Computed values

PdNi2Sn (space group Fm-3m) by LDA (VWN) => DOS within ~0.2 eV of EF 0.586 states/eV per atom, Fermi-surface average of vF 5.719 10⁵ m/s